First-principles data

PdSeS (P3m1), ultrathin sheet, 1 ML by r2SCAN+D3(BJ) → cleavage energy 0.54 J/m²
ScAuSnS2Se (Cmcm) by PET-MAD-S 1.6 (machine-learned potential) → shear modulus (Hill average) 19.58 GPa, Young's modulus (Hill average) 51.85 GPa, Poisson's ratio (Hill average) 0.324, longitudinal speed of sound in a polycrystal 3.535 km/s, transverse speed of sound in a polycrystal 1.802 km/s, elastic Debye temperature 211.0 K
Al$_2$Pd$_8$Sb (C2/m), (100) surface, 6.6 Å slab by hybrid DFT (HSE06) → work function 4.53 eV
Ru3CoNiAl5 (P4mm), (110) surface, 8.3 Å film by DFT (PBEsol) → density of states within about 0.2 eV of the Fermi level 0.821 states/eV per atom
TiZr$_2$Mg$_2$ (I4/mmm) by DFT (PBEsol) → lowest optical phonon at the zone centre (negative if imaginary) 97.94 cm⁻¹
Sr3Ru4Sn4 (I-43m) by DFT (r2SCAN) → density of states within about 0.4 eV of the Fermi level 0.655 states/eV per atom
CrLaAs$_2$, (11$\bar{2}$0)-oriented film, ≈8-Å-thick layer, indices in the ordered crystal's lattice basis by DFT (r2SCAN) → net magnetic moment 0.76 μB per atom
ordered Cd$_{0.2}$Hg$_{0.2}$Zn$_{0.6}$Se (Imm2) by Stillinger-Weber (force field) → shear modulus (Hill average) 26.11 GPa, Young's modulus (Hill average) 68.40 GPa, Poisson's ratio (Hill average) 0.310, longitudinal speed of sound in a polycrystal 3.950 km/s, transverse speed of sound in a polycrystal 2.074 km/s, elastic Debye temperature 237.0 K
ordered ZnS$_{0.375}$Se$_{0.25}$Te$_{0.375}$ (Pm), neutral missing tellurium atom ($\mathrm{v_{Te}}$) (site 3 of 3), 32-atom host supercell by optB88-vdW → computed widest gap near the Fermi level 1.148 eV, computed gap between filled and empty levels 1.148 eV
NiHfSi$_3$ (Cmmm), (100) surface, 7.7 Å slab by HISS (remark: doubtful: it includes the strain energy of another functional's geometry) → surface energy 1.56 J/m²
MnMoV$_2$ (Fm$\bar{3}$m) by hybrid DFT (HSE06) → computed band gap 0.00 eV
KTaO3 (C2/m), neutral Li interstitial, 30-atom cell by DD-RSH-CAM (remark: doubtful: differences from other cells or methods may come from unequal k-meshes, smearings or other settings) → largest spin moment on one atom 0.392 μB
germanium disulphide (Fdd2), (100) surface, 6.4 Å slab by WC (remark: doubtful: it includes the strain energy of another functional's geometry) → surface energy 0.40 J/m²
ordered Sr$_{0.75}$Ca$_{0.25}$HfO$_3$ (Pm), tantalum atom occupying a hafnium lattice site ($\mathrm{Ta_{Hf}}$) (site 1 of 2), 1/8 substitution by hybrid DFT (HSE06) → computed widest gap near the Fermi level 4.315 eV, computed gap between filled and empty levels 0.991 eV, net spin moment of the cell 1 μB, largest spin moment on one atom 0.438 μB
NbMo4 (I4/m), (100) surface, 10.6 Å film by DFT (LDA) → work function 4.45 eV
InPt$_4$Fe$_3$ (Pmmm) by DFT (PBEsol) → volume 14.4 Å³ per atom
MnNb$_8$ (I4/mmm), (100) surface, 19.3 Å slab by hybrid DFT (HSE06) → density of states within about 0.2 eV of the Fermi level 0.834 states/eV per atom
ordered Hg$_{0.25}$Zn$_{0.5}$Cd$_{0.25}$S (Pm) by hybrid DFT (HSE06) (remark: doubtful: it includes the strain energy of another functional's geometry) → energy of mixing from HgZn3S4 and HgCd3S4 in the Amm2 structure 15.94 meV/atom
SnIn$_5$ (R32) by hybrid DFT (HSE06) (remark: doubtful: it includes the strain energy of another functional's geometry) → formation energy 0.05 eV per atom
Ti2AlC (R3m), (11-20) surface, 6.1 Å film by HISS (remark: doubtful: it includes the strain energy of another functional's geometry) → surface energy 2.68 J/m²
RhMg$_2$Ca$_8$ (C2/m), (001) surface, 20.1 Å slab by DFT (r2SCAN) → mean distance to the nearest neighbour 3.094 Å, distance between the film's outermost nuclei 18.95 Å, shortest distance between two atoms 2.735 Å
Nb$_2$SrKO$_6$ (Cmmm), selenium atom occupying an oxygen lattice site ($\mathrm{Se_{O}}$) (site 2 of 2), 1/18 substitution by hybrid DFT (HSE06) → substitution energy 5.49 eV
Al$_2$GaAs$_3$ (P3m1), silicon atom occupying an arsenic lattice site ($\mathrm{Si_{As}}$) (next to 1 Al and 3 Ga), 1/12 substitution by DFT (PBEsol) (remark: doubtful) → net spin moment of the cell 0.188 μB, largest spin moment on one atom 0.020 μB
MoBaF$_6$ (R$\bar{3}$) by MACE-MPA-0 (machine-learned potential) → volume 24.8 Å³ per atom
Ni$_3$Ta (Pm$\bar{3}$n), niobium atom occupying a tantalum lattice site ($\mathrm{Nb_{Ta}}$), 1/8 substitution by DFT (PBEsol) → density of states within about 0.4 eV of the Fermi level 0.881 states/eV per atom
ordered Ge$_{0.5}$Si$_{0.5}$C (Ama2), (100) surface, 13.2 Å slab by DFT (r2SCAN) (remark: doubtful: the cells may differ in a second way, such as a distortion that only some of them made, so their differences needn't come from the stated change) → surface energy -0.27 J/m²
Sr3Cu2Sn7 (P2/m), neutral Sn vacancy (site 3 of 4), 24-atom cell, from the pure elements by hybrid DFT (HSE06) (remark: doubtful: it includes the strain energy of another functional's geometry) → formation energy 0.75 eV
Zn$_2$Ag$_2$Ba (I4/mmm) by r2SCAN+D3(BJ) → density of states within about 0.4 eV of the Fermi level 0.466 states/eV per atom
WPtNi (I4mm), (100) surface, 5.4 Å film by vdW-DF-cx → density of states within about 0.2 eV of the Fermi level 1.136 states/eV per atom
NbTiZr$_2$N$_4$ (P$\bar{6}$m2), neutral missing nitrogen atom ($\mathrm{v_{N}}$) (7-fold site), 72-atom host supercell by HISS → density of states within about 0.4 eV of the Fermi level 0.268 states/eV per atom
Pt$_3$TeS$_2$Se$_3$, phosphorus atom occupying a selenium lattice site ($\mathrm{P_{Se}}$) (site 3 of 3) in a sheet, 1/9 substitution by WC (remark: doubtful) → work function 4.90 eV
Au5Sn (R32), In substituting for Sn, 1 in 4 by DFT (PBEsol) → density of states within about 0.4 eV of the Fermi level 0.284 states/eV per atom